AK13 predicts that C₅H₁₀N₁₀O₂ in P-1, #2 has a theoretical band gap of 3.95 eV.